DFT results

Q: What does r2SCAN+rVV10 give for InGaS in P4/nmm?
A: The net magnetic moment μ is 0.00 μB/atom.

Task: estimate the r2SCAN+rVV10 result for MgTeO4 in P21/c.
Answer: calculated band-gap energy 2.21 eV

Q: What does DFT (r2SCAN) give for TaWNi6 in Pmm2?
A: The net magnetic moment μ is 0.00 μB/atom.

Q: What does r2SCAN+U give for ZnNi2ZrO5 in Cm?
A: The net magnetic moment μ is 0.00 μB/atom.

Q: What does DFT (r2SCAN) give for Co3Si5 in Cmcm?
A: The ρ is 5.52 g/cm^3, the ΔE vs. competing phases is 19 meV/atom, the cohesion energy is 5.09 eV/atom and the electronic density of states at the Fermi level N(E_F) is 0.17 per eV per atom.

Q: What does DFT (r2SCAN) give for Nb3N in P21/m?
A: The ρ is 8.08 g/cm^3, the cohesion energy is 6.68 eV/atom and the electronic density of states at the Fermi level N(E_F) is 0.554 per eV per atom.

Q: What does r2SCAN+U give for V7WO16 in Cm?
A: The modulus of elasticity in shear is 114 GPa and the E-modulus is 292 GPa.

Q: What does hybrid DFT (HSE06) give for SrF2 in Amm2?
A: The calculated minimum vertical gap between the valence and conduction bands is 9.28 eV.